## a-InGaZnO4, O atom (bonded to 4 Zn; 3.64 Å from the defect) at interstitial H (charge +1; as a hydroxyl; nearest metals Zn at 2.3 Å, Zn at 2.5 Å, In at 2.5 Å, In at 2.6 Å and In at 2.8 Å)
r2SCAN meta-GGA results
remark: such values missed their lab check; a learned potential made the glass
¹⁷O QCC (C_Q): -2.67 MHz
EFG asymmetry parameter η: 0.56